DFT results

Task: estimate the GGA-PBEsol result for CoNiSi4 [R-3m].
Answer: lattice constant a 3.768 Å, lattice constant c 37.07 Å, density 5.026 g/cm³ and mean distance to the nearest neighbour 2.281 Å